* TaC [P63/mmc, #194], point defect V_Ta^{×}, 32-atom host supercell: PBE mean radial shift ⟨Δr⟩ of the defect's first neighbours (negative if inward) 0.051 Å, max. displacement of host atoms 0.109 Å
* LaAlO3 [Imma], neutral La vacancy, 40-atom cell: PBEsol mean radial shift ⟨Δr⟩ of the defect's first neighbours (negative if inward) 0.094 Å, max. displacement of host atoms 0.337 Å
* Ga3InTeSe3 [P3m1, #156], point defect V_Ga^{×} (site 3 of 3), +2% biaxial epitaxial strain on (0001) (ordered-phase indexing), 32-atom simulation cell: PBE+D3(BJ) mean radial shift ⟨Δr⟩ of the defect's first neighbours (negative if inward) 0.101 Å, max. displacement of host atoms 0.926 Å
* TaNbP2 [Cm], neutral P vacancy (site 4 of 6), 36-atom cell: r2SCAN mean radial shift ⟨Δr⟩ of the defect's first neighbours (negative if inward) 0.016 Å, max. displacement of host atoms 0.053 Å
* ScAlN2 [P3m1], neutral Sc vacancy, 36-atom cell: LDA mean radial shift ⟨Δr⟩ of the defect's first neighbours (negative if inward) -0.002 Å, max. displacement of host atoms 0.163 Å
* Al2MnO4 spinel [Fd-3m, #227], point defect V_Al^{×}, 28-atom host supercell: r2SCAN mean radial shift ⟨Δr⟩ of the defect's first neighbours (negative if inward) 0.249 Å, max. displacement of host atoms 0.359 Å
* AlInCu2O4 [R-3m, #166], point defect Cu_Al^{×}, 32-atom host supercell: PBE mean radial shift ⟨Δr⟩ of the defect's first neighbours (negative if inward) 0.119 Å, max. displacement of host atoms 0.124 Å
* ZnSnO3 [R32], neutral Sn vacancy, 40-atom cell: PBEsol mean radial shift ⟨Δr⟩ of the defect's first neighbours (negative if inward) 0.163 Å, max. displacement of host atoms 0.319 Å
* TaTiC2 [Pmm2, #25], point defect V_C^{×} (next to 2 Ta and 4 Ti), 32-atom host supercell: PBE mean radial shift ⟨Δr⟩ of the defect's first neighbours (negative if inward) 0.128 Å, max. displacement of host atoms 0.168 Å
* A15 V3Si [Pm-3n], neutral Si-on-V antisite, 32-atom cell: r2SCAN mean radial shift ⟨Δr⟩ of the defect's first neighbours (negative if inward) 0.024 Å, max. displacement of host atoms 0.086 Å
* TaAlO4 [I41md, #109], point defect V_O^{×} (next to 2 Al and 1 Ta), 36-atom host supercell: PBE mean radial shift ⟨Δr⟩ of the defect's first neighbours (negative if inward) 0.238 Å, max. displacement of host atoms 0.263 Å
* ThCr2Si2-type Co2LaP2, point defect V_P^{×}, 25-atom host supercell: PBEsol mean radial shift ⟨Δr⟩ of the defect's first neighbours (negative if inward) 0.039 Å, max. displacement of host atoms 0.109 Å
* HfTiNbN3 [Imm2], neutral N vacancy (site 2 of 3), 30-atom cell: PBEsol mean radial shift ⟨Δr⟩ of the defect's first neighbours (negative if inward) 0.050 Å, max. displacement of host atoms 0.117 Å
* TiMoN2 [P3m1], neutral Mo vacancy (site 1 of 2), 32-atom cell: PBEsol mean radial shift ⟨Δr⟩ of the defect's first neighbours (negative if inward) 0.080 Å, max. displacement of host atoms 0.254 Å
* AlGa2ScO6 [R3, #146], point defect V_O^{×} (site 1 of 2), 40-atom host supercell: PBE mean radial shift ⟨Δr⟩ of the defect's first neighbours (negative if inward) -0.064 Å, max. displacement of host atoms 0.584 Å
* MoHfSe3Te [P3m1, #156], point defect Te_Mo^{×}, 24-atom host supercell: rev-vdW-DF2 mean radial shift ⟨Δr⟩ of the defect's first neighbours (negative if inward) 0.177 Å, max. displacement of host atoms 0.243 Å